WC gives tetragonal AgGa2NaTe4 [#82] (remark: without LO-TO splitting) a highest Γ-point phonon frequency of 205 cm-1.
GGA-PBEsol predicts that rhombohedral Cd3MgSSe3 [#160] (remark: without LO-TO splitting) has a highest Γ-point phonon frequency of 301 cm-1.